Simulation summary

Calculations on the MgY2Ag(110) surface [P4/mmm, tetragonal] (slab thickness = 5.2 Å) with HISS yield a near-Fermi-level density of states (DOS, window half-width ≈ 0.2 eV) of 0.929 states/eV per atom. Calculations on a (110) film of TiCo2Si (thickness ≈ 8 Å, Rh substituted for the outermost Co) with HSEsol (remark: doubtful) yield a near-Fermi-level density of states (DOS, window half-width ≈ 0.2 eV) of 0.265 states/eV per atom and a maximum spin magnetic moment on a single atom of 1.514 μ_B. With optB88-vdW, we obtain for the (100) surface of Sc2AgGa2 [P4/mbm] (6.7 Å film) a near-Fermi-level density of states (DOS, window half-width ≈ 0.2 eV) of 1.171 states/eV per atom. With PBEsol, we obtain for the TiW3(010) surface [Immm, orthorhombic] (slab thickness = 6.6 Å) a near-Fermi-level density of states (DOS, window half-width ≈ 0.2 eV) of 1.091 states/eV per atom. Calculations on the PdAu2Sn6(100) surface [C2/m, monoclinic] (slab thickness = 10.1 Å) with PBEsol (remark: doubtful) yield a near-Fermi-level density of states (DOS, window half-width ≈ 0.2 eV) of 0.540 states/eV per atom. With r²SCAN, we obtain for the IrRh8(001) surface [I4/mmm, tetragonal] (slab thickness = 3.8 Å) a near-Fermi-level density of states (DOS, window half-width ≈ 0.2 eV) of 2.093 states/eV per atom. With vdW-DF2, we obtain for the (001) surface of Sr2O5I [C2] (5.6 Å film) a near-Fermi-level density of states (DOS, window half-width ≈ 0.2 eV) of 0.574 states/eV per atom. With PBEsol, we obtain for the (101) surface of CaRhSb2 [P4/nmm] (7.9 Å film) (remark: doubtful) a near-Fermi-level density of states (DOS, window half-width ≈ 0.2 eV) of 0.257 states/eV per atom. With r²SCAN, we obtain for a (11-20) film of Y3C2 (~7 Å thick) a near-Fermi-level density of states (DOS, window half-width ≈ 0.2 eV) of 0.365 states/eV per atom. Calculations on RuCoNi [C2/m, monoclinic] with r²SCAN yield a near-Fermi-level density of states (DOS, window half-width ≈ 0.2 eV) of 1.207 states/eV per atom, a DOS spin polarization near E_F of -13.24 % and a maximum spin magnetic moment on a single atom of 1.968 μ_B. Calculations on the Ti4AlC2S(11-20) surface [P-6m2, hexagonal] (slab thickness = 4.7 Å) with GAM yield a near-Fermi-level density of states (DOS, window half-width ≈ 0.2 eV) of 0.710 states/eV per atom. Calculations on Ir2Pt [P-3m1, trigonal] with r2SCAN+SOC yield a near-Fermi-level density of states (DOS, window half-width ≈ 0.2 eV) of 1.086 states/eV per atom and a mean carrier speed at the Fermi energy of 4.734 10⁵ m/s. Calculations on the (11-20) surface of V2CS [R-3m] (7.6 Å film) with LDA yield a near-Fermi-level density of states (DOS, window half-width ≈ 0.2 eV) of 0.912 states/eV per atom. With HISS, we obtain for the TaWN2(110) surface [Cmc21, orthorhombic] (slab thickness = 4.1 Å) a near-Fermi-level density of states (DOS, window half-width ≈ 0.2 eV) of 0.303 states/eV per atom. With HSE06, we obtain for the VIrGa(10-10) surface [P-62m, hexagonal] (slab thickness = 6.2 Å) (remark: doubtful: the cells may be in different spin or electronic states, so their differences needn't come from the stated change) a near-Fermi-level density of states (DOS, window half-width ≈ 0.2 eV) of 0.347 states/eV per atom. With PBEsol, we obtain for the (110) surface of Pd8AgGa2 [C2/m] (3.8 Å film) a near-Fermi-level density of states (DOS, window half-width ≈ 0.2 eV) of 0.769 states/eV per atom. Calculations on the (100) surface of La4CoBi2 [I4/mmm] (12.4 Å film) with HISS yield a near-Fermi-level density of states (DOS, window half-width ≈ 0.2 eV) of 0.586 states/eV per atom. Calculations on a sheet of Ti2SiAsTe2 [P-4m2, tetragonal] (number of layers: 1) with LDA yield a near-Fermi-level density of states (DOS, window half-width ≈ 0.2 eV) of 0.351 states/eV per atom. Calculations on the ScW(101) surface [P4/nmm, tetragonal] (slab thickness = 11.8 Å) with PBEsol yield a near-Fermi-level density of states (DOS, window half-width ≈ 0.2 eV) of 1.220 states/eV per atom. Calculations on Mg2La3In4 [C2/m, monoclinic] with PBEsol yield a near-Fermi-level density of states (DOS, window half-width ≈ 0.2 eV) of 0.729 states/eV per atom, a shear modulus (VRH average) of 33.76 GPa, an E_Hill of 82.43 GPa, a Voigt-Reuss-Hill Poisson ratio ν_VRH of 0.221, a polycrystalline longitudinal sound velocity of 3.891 km/s and a S-wave velocity of the polycrystalline material of 2.330 km/s. Calculations on AuZnGe [F-43m, cubic] with HSE06 yield a near-Fermi-level density of states (DOS, window half-width ≈ 0.2 eV) of 0.253 states/eV per atom and a mean carrier speed at the Fermi energy of 12.15 10⁵ m/s. With SG4, we obtain for the (010) surface of VW2GeSi5 [Fmm2] (20.4 Å film) a near-Fermi-level density of states (DOS, window half-width ≈ 0.2 eV) of 0.459 states/eV per atom. With WC+SOC, we obtain for the L12 TaRh3(111) surface [Pm-3m, cubic] (slab thickness = 13.3 Å) a near-Fermi-level density of states (DOS, window half-width ≈ 0.2 eV) of 0.813 states/eV per atom. With r²SCAN, we obtain for the Sc2In3(100) surface [P4/m, tetragonal] (slab thickness = 3.5 Å) (remark: doubtful) a near-Fermi-level density of states (DOS, window half-width ≈ 0.2 eV) of 0.963 states/eV per atom.